{"formula": "Ta6Nb2CN3", "sg": "No. 10", "case": "neutral antisite tantalum on the niobium sublattice, 24-atom host supercell", "xc": "HSE03", "D(E) averaged from about 0.4 eV below to about 0.4 eV above E_F [states/eV per atom]": 0.358}
{"formula": "Co2Pd2Ni5", "sg": "No. 12", "xc": "HSE", "remark": "doubtful: the cell isn't fully relaxed", "D(E) averaged from about 0.4 eV below to about 0.4 eV above E_F [states/eV per atom]": 0.281, "near-E_F spin polarization [%]": -24.72, "max. atomic spin moment m_s [μB]": 2.194}
{"formula": "Y2Pt3PdGa2", "sg": "P3m1", "case": "neutral Ga-on-Pd antisite, 32-atom cell", "xc": "r²SCAN", "D(E) averaged from about 0.4 eV below to about 0.4 eV above E_F [states/eV per atom]": 0.444}
{"formula": "Nb2MoSi2", "sg": "No. 127", "case": "neutral carbon at an interstitial site, 30-atom host supercell", "xc": "MS0", "D(E) averaged from about 0.4 eV below to about 0.4 eV above E_F [states/eV per atom]": 0.621}